Calculated properties

Q: What does PBEsol on HSE06 geometries give for Cu on Y's site in cubic Y2O3 in Ia-3 (charge +1, spin 1/2, on the Y site with 6 O at a mean 2.28 Å, about C1 symmetry, nucleus: Y with 6 O at 2.21 to 2.44 Å, 2.33 Å from the atom with the most spin) (remark: hardly checked against measurements for such a metal; the isotropic part lacks core polarization)?
A: The isotropic ⁸⁹Y hyperfine coupling a is 5.38 MHz and the axial ⁸⁹Y hyperfine coupling b (A∥ = a + 2b) is 0.10 MHz.

Q: What does PBEsol on HSE06 geometries give for Y_Al-Hf_Al in α-aluminium oxide (charge 0, spin 1/2, about C3 symmetry, nucleus: Y with 6 O at 2.09 to 2.28 Å, part of the defect, 2.82 Å from the atom with the most spin) (remark: hardly checked against measurements for such a metal; the orbital term is left out, and may be large; the isotropic part lacks core polarization)?
A: The isotropic ⁸⁹Y hyperfine coupling a is -20.5 MHz and the axial ⁸⁹Y hyperfine coupling b (A∥ = a + 2b) is -1.70 MHz.

Task: estimate the PBEsol on HSE06 geometries result for Sc on Al's site next to Y on Al's site in wurtzite AlN in P63mc (charge -1, spin 1/2, about C1 symmetry, nucleus: Y with 5 N at 2.15 to 3.00 Å, part of the defect, 3.05 Å from the atom with the most spin) (remark: hardly checked against measurements for such a metal; the isotropic part lacks core polarization).
Answer: isotropic ⁸⁹Y hyperfine coupling a -34.5 MHz and axial ⁸⁹Y hyperfine coupling b (A∥ = a + 2b) -9.18 MHz

Q: What does HSE give for Y_Ge in alpha-quartz germanium oxide (charge +1, spin 1, about C1 symmetry, nucleus: Y with 7 O at 2.01 to 2.87 Å, part of the defect, 3.27 Å from the atom with the most spin) (remark: a lower, rearranged state exists; the ground state is unsure; the isotropic part lacks core polarization)?
A: The isotropic ⁸⁹Y hyperfine coupling a is 2.79 MHz and the axial ⁸⁹Y hyperfine coupling b (A∥ = a + 2b) is 0.06 MHz.

Q: What does DD-PBE0 on HSE06 geometries give for Y_Hf-Si_Hf in m-hafnium dioxide (charge 0, spin 1/2, about C1 symmetry, nucleus: Y with 7 O at 2.14 to 2.77 Å, part of the defect, 4.58 Å from the atom with the most spin) (remark: a lower, rearranged state exists; the isotropic part lacks core polarization)?
A: The isotropic ⁸⁹Y hyperfine coupling a is -2.84 MHz and the axial ⁸⁹Y hyperfine coupling b (A∥ = a + 2b) is -0.76 MHz.

Task: estimate the r2SCAN on HSE06 geometries result for Y on Zr's site next to interstitial H in monoclinic ZrO2 in P21/c (charge -1, spin 1/2, about C1 symmetry, nucleus: Y with 7 O at 2.16 to 2.36 Å, part of the defect, 4.25 Å from the atom with the most spin) (remark: hardly checked against measurements for such a metal; this charge is never the stable one; the isotropic part lacks core polarization).
Answer: isotropic ⁸⁹Y hyperfine coupling a -0.02 MHz and axial ⁸⁹Y hyperfine coupling b (A∥ = a + 2b) -0.04 MHz